Simulation summary

- CH3N(CH3)CH2CHN(CH2)CH3(ads) → CH3N(CH3)CH2CHN(CH2)CH2(ads) + H(ads) on Si-terminated NiSi2(111): RPBE//rev-vdW-DF2 (remark: the barrier may be too low, as DFT didn't follow the whole path) activation barrier from the adsorbed reactant 0.64 eV
- adsorption layer of OH on the (210) facet of HfSi (silicon termination, cell edges b < c < a), surface cell area 1.07 nm²: rev-vdW-DF2 (remark: not checked against measurements; the surface itself rearranges; at best metastable in rev-vdW-DF2) mean formation energy per adsorbate (13.1 per nm², against H2O(g) and H2(g)) -0.95 eV, mean formation energy per adsorbate (15.0 per nm², against H2O(g) and H2(g)) -0.93 eV
- amorphous In-Zn-O with In:Zn = 2:1, O atom (bonded to 2 In and 2 Zn; 3.82 Å from the defect) at interstitial H (charge -1; as a hydroxyl; nearest metals In at 2.3 Å, Zn at 2.3 Å, In at 2.4 Å, In at 2.5 Å and In at 2.9 Å): DFT-r2SCAN (remark: not checked against measurements; a learned potential made the glass; it may ionize in a larger cell; metals trap two of the electrons, and in HSE06 such forms are almost never as stable as charge +1; includes a lasting rearrangement of the glass; without the cell's charged background, about 0.2 eV higher per unit of positive charge; with the core hole its sign may differ) initial-state O 1s binding-energy shift (relative to its element's mean in the defect-free film) -0.41 eV, initial-state O 1s binding-energy shift (relative to the same atom without the defect) -0.13 eV
- addition reaction MoO2Br2 + SiH4 → MoH(O)(SiH3O)Br2 in the gas phase: ωB97X-D3(BJ) activation entropy at 298 K and 1 bar (from separated reactants, singlet path) -141.7 J/(mol K), zero-point contribution to the activation enthalpy (from separated reactants, singlet path) 7.0 kJ/mol
- GaN in P63mc, Ti on Ga's site at the prismatic stacking fault on (11-20), 1/2[1-101] shift, net charge +1 in units of the elementary charge: DFT-r2SCAN Bader charge of Ti (on the site nearest the fault plane) 2.04 e, distance from Ti to its nearest atom (on the site nearest the fault plane) 1.91 Å, Bader charge of Ti (far from the fault) 2.05 e, distance from Ti to its nearest atom (far from the fault) 1.927 Å
- P42/nmc tetragonal HfO2 containing 18.8% tin on the metal sites, no applied stress, one SQS realization with cell contents Hf26Sn6O64: DFT-PBEsol (remark: not checked against measurements; the tetragonal cell is distorted, and is tetragonal only on average) shortest edge of the pseudocubic cell 5.057 Å, middle edge of the pseudocubic cell 5.073 Å, longest edge of the pseudocubic cell 5.236 Å
- amorphous InGaZnO4 of low density (5.24 g/cm³), Ga atom (bonded to 4 O; 3.57 Å from the defect) at an O vacancy (charge +2; the missing O was bonded to 1 In, 1 Ga and 1 Zn; nearest metals In at 2.2 Å, Zn at 2.7 Å, Ga at 2.8 Å, Zn at 3.0 Å and Zn at 3.2 Å): HSE06 on r²SCAN geometries (remark: such values missed their lab check; a learned potential made the glass) quadrupole coupling C_Q of ⁷¹Ga -18.0 MHz
- gaseous TaCl4(dmae)⁺, doublet, cation of: tetrachloro(2-dimethylaminoethoxo)tantalum: ωB97X-D3(BJ) Hirshfeld charge on the Ta atom 0.66 e, least positive Hirshfeld charge on one Cl atom -0.06 e, most positive Hirshfeld charge on one Cl atom 0.06 e, Hirshfeld charge on the 2-dimethylaminoethoxo ligand 0.32 e, Hirshfeld spin population on the Ta atom 0.01, lowest Hirshfeld spin population on one Cl atom 0.00
- gaseous VCl3(NCO), name: trichloro(isocyanato)vanadium: r²SCAN-D4//ωB97X-D3(BJ) (remark: not checked against measurements) vertical ionization energy 8.69 eV, adiabatic ionization energy 8.53 eV, vertical electron affinity 3.04 eV, adiabatic electron affinity 3.58 eV, anion vertical detachment energy 3.94 eV
- β-Si3N4(0001) with 6.0 OH and 6.0 NH per nm², reaction C4H12NSi* + H2O → C4H13NOSi + H* at a full inhibitor layer of bis(dimethylamino)dimethylsilane (bound by SiMe2(NMe2)2 + H* → SiC4H12N* + C2H7N; 2.0 per nm²), 1.50 nm² cell: HSE06-D3(BJ)//r²SCAN+rVV10 (remark: r2SCAN+rVV10 missed its lab check on layers' densities and losses; the slab has a lower form) activation barrier (from the adsorbed state) 1.59 eV, transition-state energy (relative to the separated reactants) 1.22 eV, reaction energy (from the separated reactants to the adsorbed products) -0.28 eV, reaction energy (from the separated reactants to the separated products) 0.77 eV, desorption energy of the gaseous product 1.05 eV
- reaction Mo((CH3)3CNH)(NH)* → Mo((CH3)3CNH2)N* on Mo/N-terminated β-Mo2N(001): rev-vdW-DF2 N-H distance in the transition state (breaking bond) 1.25 Å, N-H distance in the transition state (forming bond) 1.43 Å, magnitude of the transition state's imaginary frequency (rigid slab) 1463 cm-1, net Bader charge on the adsorbate in the transition state -0.39 e, zero-point correction to the forward barrier -0.11 eV
- Nb in Im-3m, in tension along [110], other stresses relaxed: DFT-r2SCAN (remark: the structure may change to another form before the highest stress; past the first instability in r2SCAN) strain energy (at 30% tensile strain) 436.9 meV/atom, strain energy (at 32.5% tensile strain) 505.5 meV/atom, strain energy (at 35% tensile strain) 574.9 meV/atom, strain energy (at 37.5% tensile strain) 644.2 meV/atom, strain energy (at 40% tensile strain) 713.3 meV/atom, strain energy (at 42.5% tensile strain) 782.0 meV/atom
- gas-phase dissociative ionization e⁻ + RhCp(CO)(CNMe) → RhCp(CNMe)⁺ + CO + 2 e⁻, CNMe: methyl isocyanide: PBE0-D3(BJ)//ωB97X-D3(BJ) (remark: not checked against measurements) thermochemical threshold energy at 0 K 8.35 eV
- aqueous GaF2(H2O)-OGa(OH)2(H2O) + H2O2 reaction (Ga–O cleaved, etchant O–O bond preserved, Ga2O3 cluster model), 3 added explicit waters, c(etchant) = 1 mol/L, via initial addition of the new group to the metal: PBE0-D3(BJ)/SMD//B3LYP-D4 (remark: this method missed its lab check; the metal has fewer neighbors than in many solids, so may react far more easily than its film; the metal may hold too few waters; ωB97M-V's barriers on metals are below measured ones; forms with a further bridge, which can be much lower, were left out) Gibbs energy barrier at 25 °C (largest rise from the reactants or any minimum reached first) 50.0 kJ/mol, log10 of the Eyring rate per bond in s⁻¹ (25 °C, 1 mol/L of etchant) 4.0
- In-Ga-Zn oxide (amorphous, 2:2:1 metal atomic ratio), Ga atom (bonded to 4 O at 1.82 to 1.90 Å) (the higher in coupling of 2 such), pristine, quenched model 4: r²SCAN with semicore states (remark: such values missed their lab check; a learned potential made the glass) quadrupole coupling C_Q of ⁷¹Ga 17.7 MHz
- amorphous WO3 with 4.1 OH per nm² (a model of tungsten's native oxide), full inhibitor layer of butylphosphonic acid (bound by BuPO3H2 + OH* → PC4H10O3* + H2O), 1.46 nm² cell, 1.4 molecules per nm²: rev-vdW-DF2//r²SCAN+rVV10 (remark: r2SCAN+rVV10 missed its lab check on layers' densities and losses; one more molecule would fit; one patch of a glass that a learned potential made) mean reaction energy per molecule -1.06 eV, reaction energy of putting back the most weakly held molecule -1.00 eV